Calculated properties

## 2H-AlN, Ga–vacancy complex (Ga_Al–v_N), charge 0, spin 1/2, about C1 symmetry, nucleus: N with 3 Al at 1.86 to 1.88 Å and 1 Ga at 1.97 Å, 1.97 Å from the atom with the most spin
DFT-HSE06 results
a_iso(¹⁴N): 18.7 MHz
¹⁴N dipolar HFCC A_dip (A∥ = A_iso + 2A_dip): 2.35 MHz
CQ(¹⁴N): 1.04 MHz
EFG asymmetry parameter η: 0.21
site spin magnetisation (Voronoi-cell integration): 0.049 electrons
PAW-sphere s spin population of the atom: 0.006 electrons